Calculated properties

1. In-site-doped InAs (F-43m) with 5.6×10²⁰ Sn atoms per cm³ (3.12% of that sublattice), ordered neutral dopants, r2SCAN+rVV10 lattice parameters of the pristine host, spin-orbit coupling neglected: TASK on r2SCAN geometries (remark: the same calculation in HSE06 missed its lab check; the sampled k-points may miss some valleys) absorption-edge upshift ΔE (undoped host + jellium, same electron concentration n) 1.363 eV, electron effective mass from the plasma frequency (undoped host in jellium, same n) 0.261 m_0, bare plasma energy of the jellium-doped host at the same electron density 1.71 eV
2. R3m-phase InGaZnO4 doped on the Zn site at Lu/(Lu + Zn) = 25 at.% (3.1×10²¹ Lu atoms/cm³), crystalline, Ga and Zn in distinct layers, ordered neutral dopants, lattice constants fixed at pristine r2SCAN values, SOC neglected: TASK on r2SCAN geometries (remark: the same calculation in HSE06 missed its lab check) ΔEBM (pristine host, rigid-band model, equal electron density) 1.906 eV, rigid-band conductivity effective mass of the pure host at the same free-electron density 0.655 m_0, unscreened Drude plasma frequency of the pure host with equivalent rigid-band electron doping 2.54 eV
3. hexagonal ZnO (P63mc) in which Nb substitutes for 2.08% of the Zn (dopant concentration 8.8×10²⁰ cm⁻³), periodic array of neutral dopants, at the undoped r2SCAN lattice, site symmetry m, no spin-orbit coupling: r2SCAN (remark: the same calculation in HSE06 missed its lab check; another form is close in energy, and other methods may prefer it) ΔEBM (pristine host, rigid-band model, equal electron density) 1.648 eV, rigid-band conductivity effective mass of the pure host at the same free-electron density 0.523 m_0, unscreened Drude plasma frequency of the pure host with equivalent rigid-band electron doping 2.16 eV
4. R3m-phase InGaZnO4 doped on the Ga site at Ge/(Ge + Ga) = 11.1 at.% (1.4×10²¹ Ge atoms/cm³), crystalline, Ga and Zn in distinct layers, ordered neutral dopants, lattice constants fixed at pristine r2SCAN values, SOC neglected: LAK on r2SCAN geometries (remark: the same calculation in HSE06 missed its lab check) ΔEBM (pristine host, rigid-band model, equal electron density) 1.323 eV, rigid-band conductivity effective mass of the pure host at the same free-electron density 0.466 m_0, unscreened Drude plasma frequency of the pure host with equivalent rigid-band electron doping 2.01 eV
5. indium-doped germanium (Fd-3m) with a substitutional dopant concentration of 8.1×10²⁰ cm⁻³ (1.85 at.%), periodically repeated neutral dopants, lattice constants fixed at the undoped r2SCAN values, no SOC, L-point conduction band edge: HSE06 on r2SCAN geometries (remark: this method missed its lab check) Burstein–Moss shift ΔEBM (undoped host, rigid bands, same hole concentration) 0.669 eV, conductivity effective mass of the undoped host with the same number of holes in the rigid-band model 0.296 m_0, unscreened plasmon energy of the undoped host at matched hole density in the rigid-band approximation (RBA) 1.94 eV
6. bulk InAs (F-43m) in which Sn substitutes for 6.25% of the In (N_Sn = 1.1×10²¹ cm⁻³), ordered neutral dopants, r2SCAN+rVV10 lattice parameters of the pristine host, spin-orbit coupling neglected: TASK on r2SCAN geometries (remark: the same calculation in HSE06 missed its lab check) ΔEBM (pristine host, rigid-band model, equal electron density) 1.528 eV, rigid-band conductivity effective mass of the pure host at the same free-electron density 0.272 m_0, unscreened Drude plasma frequency of the pure host with equivalent rigid-band electron doping 2.37 eV
7. bulk InAs (F-43m) in which Zn substitutes for 6.25% of the In (N_Zn = 1.1×10²¹ cm⁻³), ordered neutral dopants, r2SCAN+rVV10 lattice parameters of the pristine host, spin-orbit coupling neglected: HSE06 on r2SCAN geometries (remark: this method missed its lab check) shift of the absorption edge to higher energy 0.574 eV, m*h,opt 0.477 m_0, ħω_p 1.79 eV
8. R3m-phase InGaZnO4 doped on the Ga site at Nb/(Nb + Ga) = 11.1 at.% (1.4×10²¹ Nb atoms/cm³), Ga and Zn ordered into separate layers, periodic C1h impurity centers in the neutral charge state, lattice vectors from r2SCAN before doping, SOC off: r2SCAN (remark: the same calculation in HSE06 missed its lab check; another form is close in energy, and other methods may prefer it) ΔEBM (pristine host, rigid-band model, equal electron density) 1.350 eV, rigid-band conductivity effective mass of the pure host at the same free-electron density 0.467 m_0, unscreened Drude plasma frequency of the pure host with equivalent rigid-band electron doping 2.01 eV
9. antimony-doped germanium (Fd-3m) with a substitutional dopant concentration of 2.0×10²⁰ cm⁻³ (0.463 at.%), periodically repeated neutral dopants, lattice constants fixed at the undoped r2SCAN values, no SOC, L-point conduction band edge: r2SCAN (remark: the same calculation in HSE06 missed its lab check; the sampled k-points may miss some valleys) absorption-edge upshift ΔE (undoped host + jellium, same electron concentration n) 0.298 eV, electron effective mass from the plasma frequency (undoped host in jellium, same n) 0.135 m_0, bare plasma energy of the jellium-doped host at the same electron density 1.44 eV
10. P-site-doped InP (F-43m) with 7.3×10²⁰ Se atoms per cm³ (3.7% of that sublattice), ordered neutral dopants, r2SCAN+rVV10 lattice parameters of the pristine host, spin-orbit coupling neglected: TASK on r2SCAN geometries (remark: the same calculation in HSE06 missed its lab check) ΔEBM (pristine host, rigid-band model, equal electron density) 0.842 eV, rigid-band conductivity effective mass of the pure host at the same free-electron density 0.289 m_0, unscreened Drude plasma frequency of the pure host with equivalent rigid-band electron doping 1.86 eV
11. bulk InP (F-43m) in which Te substitutes for 6.25% of the P (N_Te = 1.2×10²¹ cm⁻³), ordered neutral dopants, r2SCAN+rVV10 lattice parameters of the pristine host, spin-orbit coupling neglected: r2SCAN (remark: the same calculation in HSE06 missed its lab check) ΔEBM (pristine host, rigid-band model, equal electron density) 1.125 eV, rigid-band conductivity effective mass of the pure host at the same free-electron density 0.301 m_0, unscreened Drude plasma frequency of the pure host with equivalent rigid-band electron doping 2.37 eV
12. As-site-doped GaAs (F-43m) with 6.9×10²⁰ Te atoms per cm³ (3.12% of that sublattice), neutral dopants in a periodic supercell, undoped r2SCAN lattice parameters, without SOC: r2SCAN (remark: the same calculation in HSE06 missed its lab check; the sampled k-points may miss some valleys) absorption-edge upshift ΔE (undoped host + jellium, same electron concentration n) 0.791 eV, electron effective mass from the plasma frequency (undoped host in jellium, same n) 0.198 m_0, bare plasma energy of the jellium-doped host at the same electron density 2.19 eV
13. bulk InAs (F-43m) in which Si substitutes for 6.25% of the As (N_Si = 1.1×10²¹ cm⁻³), ordered neutral dopants, r2SCAN+rVV10 lattice parameters of the pristine host, spin-orbit coupling neglected: r2SCAN (remark: the same calculation in HSE06 missed its lab check) shift of the absorption edge to higher energy 0.565 eV, m*h,opt 0.484 m_0, ħω_p 1.78 eV
14. R3m-phase InGaZnO4 doped on the In site at Nb/(Nb + In) = 11.1 at.% (1.4×10²¹ Nb atoms/cm³), Ga and Zn ordered into separate layers, periodic C1h impurity centers in the neutral charge state, lattice vectors from r2SCAN before doping, SOC off: HSE06 on r2SCAN geometries (remark: this method missed its lab check; another form is close in energy, and other methods may prefer it) ΔEBM (pristine host, rigid-band model, equal electron density) 1.341 eV, rigid-band conductivity effective mass of the pure host at the same free-electron density 0.455 m_0, unscreened Drude plasma frequency of the pure host with equivalent rigid-band electron doping 2.03 eV
15. R3m-phase InGaZnO4 doped on the In site at Sn/(Sn + In) = 11.1 at.% (1.4×10²¹ Sn atoms/cm³), crystalline, Ga and Zn in distinct layers, ordered neutral dopants, lattice constants fixed at pristine r2SCAN values, SOC neglected: r2SCAN (remark: the same calculation in HSE06 missed its lab check) ΔEBM (pristine host, rigid-band model, equal electron density) 1.350 eV, rigid-band conductivity effective mass of the pure host at the same free-electron density 0.467 m_0, unscreened Drude plasma frequency of the pure host with equivalent rigid-band electron doping 2.01 eV
16. As-site-doped GaAs (F-43m) with 3.4×10²⁰ C atoms per cm³ (1.56% of that sublattice), neutral dopants in a periodic supercell, undoped r2SCAN lattice parameters, without SOC: TASK on r2SCAN geometries (remark: the same calculation in HSE06 missed its lab check) Burstein–Moss shift ΔEBM (undoped host, rigid bands, same hole concentration) 0.284 eV, conductivity effective mass of the undoped host with the same number of holes in the rigid-band model 0.385 m_0, unscreened plasmon energy of the undoped host at matched hole density in the rigid-band approximation (RBA) 1.11 eV